Computed values

- bond scission of adsorbed CH3NH2 that gives CH3NH* and H* on ruthenium (0001): optB88-vdW//rev-vdW-DF2 (remark: the same calculation in rev-vdW-DF2 missed its lab check) activation barrier from the adsorbed reactant 1.25 eV, energy of the transition state relative to the gas-phase reactant -0.13 eV
- MoO2Cl2(ads) → MoO2Cl(ads) + Cl(ads) on Mo(110) at a H precoverage of 5.3 nm⁻², 1.12 nm² surface supercell: r²SCAN+rVV10//rev-vdW-DF2 (remark: the same calculation in rev-vdW-DF2 missed its lab check on clean surfaces' barriers; it may split as it lands) activation barrier from the adsorbed reactant 0.43 eV
- reaction SiH2N(C(CH3)(NCH(CH3)2))(CH(CH3)2)* → SiHN(C(CH3)(NCH(CH3)2))(CH(CH3)2)* + H* on Ni/Si-terminated NiSi(010) (axes b < a < c): rev-vdW-DF2 (remark: this method missed its lab check) activation barrier from the adsorbed reactant 0.41 eV
- the reaction SiH* → H* + Si* on Mo/Si-terminated tetragonal MoSi2(110): rev-vdW-DF2 (remark: this method missed its lab check) activation barrier from the adsorbed reactant 0.19 eV